Calculated properties

rev-vdW-DF2 predicts that substitutional Mn on the B site (Mn_B) in freestanding monolayer h-BN (remark: the conduction band edge is a weakly bound state; such values missed their lab check) has a charge-state transition level (+/0) under the CBM of 3.77 eV and a charge-state transition level (0/-) under the CBM of 1.25 eV.

HISS gives amorphous InGaZnO4 (quenching rate = 270 K/ps) with one O atom replaced by F (O site with Ga–O bonds of 1.88 and 2.22 Å and In–O bonds of 2.18 and 2.30 Å before substitution) (remark: a learned potential made the glass; not checked against measurements; one site in one model; may include the glass's own relaxation; includes a lasting rearrangement of the glass) a charge-state transition level (+/-) under the CBM of 0.38 eV.

HISS predicts that O interstitial in an amorphous In-Ga mixed oxide (In:Ga = 1:5 by moles of metal) (at a site where it rests at charge 0 as a peroxide ion, with O bonded to Ga at 1.86 Å, Ga at 2.35 Å, and O bonded to Ga at 2.04 Å, Ga at 2.19 Å, In at 2.32 Å) (remark: a learned potential made the glass; not checked against measurements, and a related check on crystals missed; a single hole may be bound too weakly; one site in one model; includes a lasting rearrangement of the glass) has a charge-state transition level (0/-) under the CBM of 1.35 eV, a charge-state transition level (-/2-) under the CBM of 2.33 eV, a charge-state transition level (0/-) referenced to the VBM of 2.92 eV and a charge-state transition level (-/2-) referenced to the VBM of 1.94 eV.